{"compound": "ThInKBr6", "space_group": "P-31c, #163", "method": "r2SCAN+rVV10", "Vzz(K) [×10²¹ V/m²]": 0.74, "electric field gradient asymmetry η at the potassium nucleus": 0.00, "abs(CQ) for K [MHz]": 1.08, "highest ν_NQR(K) [MHz]": 0.539, "Vzz(In) [×10²¹ V/m²]": 1.69, "electric field gradient asymmetry η at the indium nucleus": 0.00}
{"compound": "Mo2PaZnO8", "space_group": "I-4, #82", "method": "r2SCAN+U", "Vzz(Zn) [×10²¹ V/m²]": 0.60, "electric field gradient asymmetry η at the zinc nucleus": 0.00, "abs(CQ) for Zn [MHz]": 1.76, "highest ν_NQR(Zn) [MHz]": 0.527}
{"compound": "GaCuGeS4", "space_group": "I-4, #82", "method": "DFT (r2SCAN)", "Vzz(S) [×10²¹ V/m²]": -13.0, "electric field gradient asymmetry η at the sulfur nucleus": 0.95, "abs(CQ) for S [MHz]": 21.8, "highest ν_NQR(S) [MHz]": 12.4}
{"compound": "YTe2Se", "space_group": "Cmcm, #63", "method": "r2SCAN+rVV10", "Vzz(Y) [×10²¹ V/m²]": -3.18, "electric field gradient asymmetry η at the yttrium nucleus": 0.01, "Vzz(Se) [×10²¹ V/m²]": -7.90, "electric field gradient asymmetry η at the selenium nucleus": 0.22}
{"compound": "C10H12MnN6O2Se2", "space_group": "P21/c, #14", "method": "r2SCAN+rVV10", "Vzz(Mn) [×10²¹ V/m²]": -2.51, "electric field gradient asymmetry η at the manganese nucleus": 0.49, "abs(CQ) for Mn [MHz]": 20.0, "highest ν_NQR(Mn) [MHz]": 5.77, "Vzz(O) [×10²¹ V/m²]": -13.6, "electric field gradient asymmetry η at the oxygen nucleus": 0.69}
{"compound": "KBr4", "space_group": "P-1, #2", "method": "r2SCAN+rVV10", "Vzz(K) [×10²¹ V/m²]": 1.27, "electric field gradient asymmetry η at the potassium nucleus": 0.52, "abs(CQ) for K [MHz]": 1.84, "highest ν_NQR(K) [MHz]": 0.963}
{"compound": "La2MnSi2", "space_group": "C2/m", "method": "DFT (r2SCAN)", "Vzz(Mn) [×10²¹ V/m²]": 1.13, "electric field gradient asymmetry η at the manganese nucleus": 0.28, "abs(CQ) for Mn [MHz]": 9.05, "highest ν_NQR(Mn) [MHz]": 2.67}
{"compound": "AuPd2Mg8", "space_group": "C2/m, #12", "method": "DFT (r2SCAN)", "Vzz(Pd) [×10²¹ V/m²]": 2.66, "electric field gradient asymmetry η at the palladium nucleus": 0.07, "abs(CQ) for Pd [MHz]": 42.5, "highest ν_NQR(Pd) [MHz]": 12.7}
{"compound": "ZrHg3Se2Br6", "space_group": "P21/c, #14", "method": "r2SCAN+rVV10", "Vzz(Zr) [×10²¹ V/m²]": 1.91, "electric field gradient asymmetry η at the zirconium nucleus": 0.24, "abs(CQ) for Zr [MHz]": 8.11, "highest ν_NQR(Zr) [MHz]": 2.41, "Vzz(Se) [×10²¹ V/m²]": -15.4, "electric field gradient asymmetry η at the selenium nucleus": 0.17}
{"compound": "C18H26N4O10S2", "space_group": "P-1, #2", "method": "r2SCAN+rVV10", "Vzz(S) [×10²¹ V/m²]": 4.30, "electric field gradient asymmetry η at the sulfur nucleus": 0.18, "abs(CQ) for S [MHz]": 7.21, "highest ν_NQR(S) [MHz]": 3.63}
{"compound": "CoY3Ge7", "space_group": "Amm2, #38", "method": "DFT (r2SCAN)", "Vzz(Co) [×10²¹ V/m²]": 1.52, "electric field gradient asymmetry η at the cobalt nucleus": 0.54, "abs(CQ) for Co [MHz]": 15.4, "highest ν_NQR(Co) [MHz]": 3.20}
{"compound": "PdCoCa2O5", "space_group": "Cmc21, #36", "method": "r2SCAN+U", "Vzz(Co) [×10²¹ V/m²]": -3.19, "electric field gradient asymmetry η at the cobalt nucleus": 0.87, "abs(CQ) for Co [MHz]": 32.4, "highest ν_NQR(Co) [MHz]": 6.38}
{"compound": "Al5Ba6N", "space_group": "R-3c, #167", "method": "DFT (r2SCAN)", "Vzz(Ba) [×10²¹ V/m²]": -8.09, "electric field gradient asymmetry η at the barium nucleus": 0.55, "abs(CQ) for Ba [MHz]": 46.2, "highest ν_NQR(Ba) [MHz]": 24.2, "Vzz(N) [×10²¹ V/m²]": 0.98, "electric field gradient asymmetry η at the nitrogen nucleus": 0.00}
{"compound": "CrCoCuO4", "space_group": "P4122, #91", "method": "r2SCAN+U", "Vzz(Cu) [×10²¹ V/m²]": -1.73, "electric field gradient asymmetry η at the copper nucleus": 0.57, "abs(CQ) for Cu [MHz]": 9.22, "highest ν_NQR(Cu) [MHz]": 4.85, "Vzz(Co) [×10²¹ V/m²]": 0.52, "electric field gradient asymmetry η at the cobalt nucleus": 0.90}
{"compound": "Li4BH10N3", "space_group": "I213, #199", "method": "DFT (r2SCAN)", "Vzz(B) [×10²¹ V/m²]": -0.063, "electric field gradient asymmetry η at the boron nucleus": 0.00, "abs(CQ) for B [MHz]": 0.061, "highest ν_NQR(B) [MHz]": 0.031, "Vzz(N) [×10²¹ V/m²]": -7.45, "electric field gradient asymmetry η at the nitrogen nucleus": 0.81}
{"compound": "Ba2Pt4CuZn3", "space_group": "P-4m2", "method": "DFT (r2SCAN)", "Vzz(Ba) [×10²¹ V/m²]": 2.04, "electric field gradient asymmetry η at the barium nucleus": 0.81, "abs(CQ) for Ba [MHz]": 11.6, "highest ν_NQR(Ba) [MHz]": 6.43, "Vzz(Cu) [×10²¹ V/m²]": -0.35, "electric field gradient asymmetry η at the copper nucleus": 0.00}
{"compound": "Tl2HfW3O12", "space_group": "R-3m", "method": "DFT (r2SCAN)", "Vzz(Tl) [×10²¹ V/m²]": 1.27, "electric field gradient asymmetry η at the thallium nucleus": 0.00, "Vzz(Hf) [×10²¹ V/m²]": -3.11, "electric field gradient asymmetry η at the hafnium nucleus": 0.00, "abs(CQ) for Hf [MHz]": 254, "highest ν_NQR(Hf) [MHz]": 54.4}
{"compound": "Cd2Zn2TeSe3", "space_group": "C2", "method": "r2SCAN+rVV10", "Vzz(Te) [×10²¹ V/m²]": -1.29, "electric field gradient asymmetry η at the tellurium nucleus": 0.17}
{"compound": "La2MoO6", "space_group": "I41/acd", "method": "DFT (r2SCAN)", "Vzz(La) [×10²¹ V/m²]": 6.25, "electric field gradient asymmetry η at the lanthanum nucleus": 0.44, "abs(CQ) for La [MHz]": 31.2, "highest ν_NQR(La) [MHz]": 6.54, "Vzz(Mo) [×10²¹ V/m²]": -10.3, "electric field gradient asymmetry η at the molybdenum nucleus": 0.00}
{"compound": "Ga2Pt4ScY", "space_group": "P-6m2, #187", "method": "DFT (r2SCAN)", "Vzz(Y) [×10²¹ V/m²]": -4.90, "electric field gradient asymmetry η at the yttrium nucleus": 0.00, "Vzz(Sc) [×10²¹ V/m²]": -1.89, "electric field gradient asymmetry η at the scandium nucleus": 0.00, "abs(CQ) for Sc [MHz]": 10.0, "highest ν_NQR(Sc) [MHz]": 2.15}
{"compound": "Mn3SrBr8", "space_group": "R-3m, #166", "method": "r2SCAN+U+rVV10", "Vzz(Sr) [×10²¹ V/m²]": 2.43, "electric field gradient asymmetry η at the strontium nucleus": 0.00, "abs(CQ) for Sr [MHz]": 17.9, "highest ν_NQR(Sr) [MHz]": 2.98, "Vzz(Mn) [×10²¹ V/m²]": 1.41, "electric field gradient asymmetry η at the manganese nucleus": 0.85}
{"compound": "C28H14Cl2N4", "space_group": "P-1", "method": "r2SCAN+rVV10", "Vzz(Cl) [×10²¹ V/m²]": 36.5, "electric field gradient asymmetry η at the chlorine nucleus": 0.17, "abs(CQ) for Cl [MHz]": 72.2, "highest ν_NQR(Cl) [MHz]": 36.3}
{"compound": "Tl2PbTcBr8", "space_group": "P2/m", "method": "r2SCAN+rVV10", "Vzz(Tl) [×10²¹ V/m²]": 10.7, "electric field gradient asymmetry η at the thallium nucleus": 0.20, "Vzz(Pb) [×10²¹ V/m²]": 17.9, "electric field gradient asymmetry η at the lead nucleus": 0.61, "Vzz(Tc) [×10²¹ V/m²]": -4.60, "electric field gradient asymmetry η at the technetium nucleus": 0.13}
{"compound": "NiCo2ScC", "space_group": "P4/mmm, #123", "method": "DFT (r2SCAN)", "Vzz(C) [×10²¹ V/m²]": -0.09, "electric field gradient asymmetry η at the carbon nucleus": 0.00}